Q: What does r²SCAN molecular dynamics give for the recoil ejection of H from the surface of initially bare Si(100), with buckled dimers (p(2×2)), then modified (added H: 6.8 per nm²) (kick along the outward normal to the H atom, which has 1 H-Si bond to the surface and is outermost, 1.18 nm² cell at 0 K, one trajectory after a recoil of 3.707 eV)?
A: The maximum restoring force F_max on H is 2.88 eV/Å, the displacement of H along the outward surface normal at the maximum restoring force is 0.53 Å, the trajectory angle to the surface normal upon detachment of the hydrogen is 27 deg, the surface-parallel component of the H kinetic energy at escape is 0.05 eV, the instantaneous kinetic energy of the substrate atoms as the H breaks clear is 0.03 eV and the greatest atomic displacement in the substrate at the instant the recoiling H escapes is 0.08 Å.